Simulation summary

PBEsol run on Ga1 In1 Te2 in I4/mcm finished: density = 6.41 g/cc, E_hull (compound itself excluded from the hull) = 35 meV atom⁻¹, electronic DOS g(E_F) = 0.10 per eV per atom